According to DFT (PBE), C1 Hf4 N1 (I-4m2, #119) (-2.25% (001) biaxial strain) has a computed Eg of 0.00 eV.